We ran scalar-relativistic LDA on an isolated neutral Cl–W atom pair (lowest-energy spin-unrestricted solution found) (remark: unlike r2SCAN's) and found that its net number of unpaired electrons at 0.6 Å is 1, its net number of unpaired electrons at 0.8 Å is 1 and its net number of unpaired electrons at 1.8 Å is 3.
We ran scalar-relativistic Hartree-Fock on an isolated neutral Ar–Re atom pair (lowest-energy spin-unrestricted solution found) (remark: unlike r2SCAN's) and found that its net number of unpaired electrons at 1.1 Å is 3, its net number of unpaired electrons at 1.2 Å is 3, its net number of unpaired electrons at 1.6 Å is 5 and its net number of unpaired electrons at 1.8 Å is 5.